DFT results

MnRh2Pt [I-4m2, no. 119] was studied in DFT-r2SCAN, where its mean Mn Bader volume equals 9.8 Å^3, its mean Rh Bader volume equals 14.8 Å^3 and its mean Pt Bader volume equals 17.3 Å^3.